crystal & space group & system & functional & result \\
\hline
In₂Ga₂PAs₃ & R3m & under 1 GPa pressure & DFT (LDA) & V/N 24 Å³ per atom \\
Ag4Pd2GaAl & P-6m2 & - & SevenNet-l3i5 (machine-learned potential) & C44 24.50 GPa; Poisson's ratio (Voigt–Reuss–Hill average) 0.390; longitudinal sound velocity vl (polycrystalline) 3.980 km/s; aggregate shear-wave velocity VS 1.688 km/s; Debye temperature from elastic constants 218.2 K \\